Computed values

formula	case	functional	remark	result
AlCl3 adsorbed on an α-cristobalite SiO2(101) slab carrying 4.9 OCH3 per nm²	molecularly adsorbed at 0.61 per nm²	r²SCAN+rVV10	at best metastable, as a reacted form is lower in r2SCAN+rVV10	substrate deformation energy E_def,sub 0.49 eV; adsorbate deformation energy 0.46 eV; interaction term of the adsorption energy, with adsorbate and surface in their deformed geometries -2.59 eV; nonlocal dispersion component of E_ads -0.38 eV; zero-point vibrational energy difference upon adsorption 0.03 eV; ω_max of the adsorbate (harmonic) 559 1/cm
MgCp2 adsorbed on amorphous InGaZnO4 with 6.9 OH per nm²	molecularly adsorbed at 0.86 per nm²	r²SCAN+rVV10	partly dissociated, with a bond stretched by over 18%; one small patch, and a learned potential made the glass; the surface is metastable, as it has a lower form; a bond of the surface opens	substrate deformation energy E_def,sub 2.24 eV; adsorbate deformation energy 2.75 eV; interaction term of the adsorption energy, with adsorbate and surface in their deformed geometries -7.06 eV; nonlocal dispersion component of E_ads -0.68 eV
ZrCp(NMe2)3 adsorbed on fluorinated monoclinic HfO2(001), with 7.6 bridging F per nm²	molecularly adsorbed at 0.95 per nm²	r²SCAN+rVV10	one of several forms of this termination; the surface is metastable, as it has a lower form	substrate deformation energy E_def,sub 1.50 eV; adsorbate deformation energy 3.32 eV; interaction term of the adsorption energy, with adsorbate and surface in their deformed geometries -7.34 eV; nonlocal dispersion component of E_ads -1.20 eV
GeCl4 on an a-Al2O3 surface with an OH density of 7.2 nm⁻²	molecularly adsorbed at 0.90 per nm²	r²SCAN+rVV10	one small patch, and a learned potential made the glass; the surface is metastable, as it has a lower form; a bond of the surface opens	substrate deformation energy E_def,sub 0.38 eV; adsorbate deformation energy 1.23 eV; interaction term of the adsorption energy, with adsorbate and surface in their deformed geometries -2.53 eV; nonlocal dispersion component of E_ads -0.49 eV; zero-point vibrational energy difference upon adsorption 0.02 eV; ω_max of the adsorbate (harmonic) 425 1/cm
substrate-free MoS2 monolayer with sulfur vacancies on 1/16 of its top-face S sites and adsorbed TaCl5	molecularly adsorbed at 0.72 per nm²	r²SCAN+rVV10	-	substrate deformation energy E_def,sub 0.01 eV; adsorbate deformation energy 0.13 eV; interaction term of the adsorption energy, with adsorbate and surface in their deformed geometries -0.71 eV; nonlocal dispersion component of E_ads -0.48 eV; zero-point vibrational energy difference upon adsorption 0.01 eV; ω_max of the adsorbate (harmonic) 419 1/cm
SiHMe3 adsorbed on bare cubic TaN(100), distorted	coverage 0.65 per nm², intact	r²SCAN+rVV10	the thin slab distorts; the surface is metastable, as it has a lower form; at best metastable, as a reacted form is lower in r2SCAN+rVV10	substrate deformation energy E_def,sub 0.07 eV; adsorbate deformation energy 0.08 eV; interaction term of the adsorption energy, with adsorbate and surface in their deformed geometries -1.01 eV; nonlocal dispersion component of E_ads -0.43 eV
ZnMe2 adsorbed on bare monoclinic ZrO2(-111)	molecularly adsorbed at 0.75 per nm²	r²SCAN+rVV10	-	substrate deformation energy E_def,sub 0.24 eV; adsorbate deformation energy 0.49 eV; interaction term of the adsorption energy, with adsorbate and surface in their deformed geometries -1.95 eV; nonlocal dispersion component of E_ads -0.38 eV
tBuNH2 adsorbed on Si(100)-(2×1), with one Cl on each dimer atom	molecularly adsorbed at 0.85 per nm²	r²SCAN+rVV10	at best metastable, as a reacted form is lower in r2SCAN+rVV10	substrate deformation energy E_def,sub 0.00 eV; adsorbate deformation energy 0.00 eV; interaction term of the adsorption energy, with adsorbate and surface in their deformed geometries -0.30 eV; nonlocal dispersion component of E_ads -0.19 eV